Calculated properties

At the GGA-PBEsol level, a 2D sheet of thallium gallium disulfide shows a lowest zone-center optical phonon frequency (negative if imaginary) of 47.67 1/cm. At the r²SCAN level, ScAlAs2 in #156 shows a lowest zone-center optical phonon frequency (negative if imaginary) of 56.20 1/cm. At the PET-OMAD-S+D3(BJ) (machine-learned potential) level, BiSbSe3 in #160 ((0001) in-plane biaxial strain of +0.5%) shows a lowest zone-center optical phonon frequency (negative if imaginary) of 52.77 1/cm. According to MACE-MPA-0 (machine-learned potential), Na4TiSiF12 in R-3m has a lowest zone-center optical phonon frequency (negative if imaginary) of -126.7 1/cm. At the GGA-PBE level, Li6ZnO4 in #137 ((001) in-plane biaxial strain of +0.5%) shows a lowest zone-center optical phonon frequency (negative if imaginary) of 134.1 1/cm. At the PET-MAD-S 1.6 (machine-learned potential) level, HfWC2 in P4/mmm shows a lowest zone-center optical phonon frequency (negative if imaginary) of 103.8 1/cm. According to PET-MAD-S 1.6+D3(BJ) (machine-learned potential), AlB3N4 in #44 (external pressure of 4.5 GPa) has a lowest zone-center optical phonon frequency (negative if imaginary) of -238.3 1/cm. According to rigid-ion Morse (force field), TiO2 in P42/nmc (at 2 GPa) (remark: doubtful: it relaxed to a cell whose proportions differ from the given one's by over 8%) has a lowest zone-center optical phonon frequency (negative if imaginary) of 188.5 1/cm. According to MACE-MPA-0 (machine-learned potential), IrPtNi2Si4 in #6 has a lowest zone-center optical phonon frequency (negative if imaginary) of 78.62 1/cm. According to GGA-PBEsol, ordered Si0.5Ge0.5O2 in #109 (under uniaxial strain of +1% in the [001] direction) has a lowest zone-center optical phonon frequency (negative if imaginary) of 186.2 1/cm. According to GGA-PBEsol, ordered Hf0.5Zr0.5O2 in #115 (+1.6% (001) biaxial strain, out-of-plane dimension fixed) has a lowest zone-center optical phonon frequency (negative if imaginary) of 39.30 1/cm and an average ε_∞ of 5.372. Measurements on unstrained AlN (P63mc) find an electronic permittivity of 4.6. At the GGA-PBEsol level, wurtzite aluminum nitride in #186 ((0001) in-plane biaxial strain of -1%) shows a lowest zone-center optical phonon frequency (negative if imaginary) of 231.2 1/cm and an average ε_∞ of 4.542. At the SevenNet-0+D3(BJ) (machine-learned potential) level, Bi3As5O12 in P1 shows a lowest zone-center optical phonon frequency (negative if imaginary) of 18.37 1/cm. According to PBE+D3(BJ), epsilon-indium monoselenide ((0001) in-plane biaxial strain of +1.5%) has a lowest zone-center optical phonon frequency (negative if imaginary) of 20.81 1/cm. At the MACE-MPA-0 (machine-learned potential) level, magnesium orthosilicate in #164 (under uniaxial strain of +1% in the [0001] direction) shows a lowest zone-center optical phonon frequency (negative if imaginary) of 135.5 1/cm. At the LDA level, KNbO3 in Pm-3m (+2.4% uniaxial strain along [111]) shows a lowest zone-center optical phonon frequency (negative if imaginary) of -149.1 1/cm.